First-principles data

## dissociation of adsorbed SiHCl3 into SiHCl2* and Cl* on the Ni/Si-terminated (111) surface of NiSi at an EtCp precoverage of 1.9 nm⁻², surface cell area 1.54 nm²
RPBE//rev-vdW-DF2 results
remark: not checked against measurements
reaction energy at infinite separation of the adsorbed species: -1.39 eV

## the reaction CO* → C* + O* on Al/Cu-terminated η2-CuAl(001) (axes b < c < a)
r2SCAN+rVV10//rev-vdW-DF2 results
remark: not checked against measurements
reaction energy at infinite separation of the adsorbed species: -0.69 eV

## the reaction CH2OH* → HCHO* + H* on Al/Cu-terminated θ-CuAl2(101)
rev-vdW-DF2 results
remark: not checked against measurements
reaction energy at infinite separation of the adsorbed species: -0.52 eV

## reaction Mo(CH3NCH2)(N(CH3)2)* → Mo(N(CH3)2)* + CH3NCH2* on Si-terminated Mo5Si3(110)
RPBE//rev-vdW-DF2 results
remark: this method puts whole depositions too far uphill
reaction energy at infinite separation of the adsorbed species: -0.38 eV